DFT results

compound	symmetry	case	theory	remark	result
Ba₂GeTe₂S₂	P2₁/m, no. 11	holes	r2SCAN + SOC	The undoped crystal's own electrons and holes change the coefficient by 10 μV/K or more up to 10¹⁸ per cm³ at 900 K, and the second set's often at heavier doping and lower temperature too. Those values hang on the gap, and on giving electrons and holes the same relaxation time. r2SCAN usually makes a gap too narrow. HSE06 gives these bands a gap of 1.49 eV	Seebeck coefficient at 300 K (doping 1e+18 per cm³) 433 μV/K; Seebeck coefficient at 300 K (doping 1e+19 per cm³) 242 μV/K; Seebeck coefficient at 300 K (doping 1e+20 per cm³) 92 μV/K; Seebeck coefficient at 300 K (doping 1e+21 per cm³) 19 μV/K
LiUO₂(BO₃)	P2₁/c, no. 14	-	r2SCAN	-	calculated least direct gap 2.35 eV; calculated band gap with spin-orbit coupling 2.14 eV
YInO₃	P6₃cm, no. 185	300 K	r2SCAN	-	cubic forces at classical thermal displacements percent of harmonic 17; four phonon percent of heat carrying phonons scattering 3; tunnelling percent of conductivity 4
elpasolite Cs2NaScF6	Fm-3m	holes	HSE06 + SOC	The holes are so heavy that they may hop rather than move in bands, which the calculation assumes	Seebeck coefficient at 600 K (doping 1e+18 per cm³) 869 μV/K; Seebeck coefficient at 600 K (doping 1e+19 per cm³) 671 μV/K; Seebeck coefficient at 600 K (doping 1e+20 per cm³) 472 μV/K; Seebeck coefficient at 600 K (doping 1e+21 per cm³) 276 μV/K